When Pd3S2 (R32) is calculated with DFT-r2SCAN, the c-axis resistivity–mean free path product is 21.27 10⁻¹⁶ Ω m².